Calculated properties

Ag2CdGeO4 [I-4] by r2SCAN => real dielectric function ε_1(633 nm) 5.6, ε_2 at 633 nm 1.0
LiInMo3O8 [P3m1] by r2SCAN+U => hole effective mass m_h* in the (001) plane 5.0 m_e, m*_h,∥c 3.9 m_e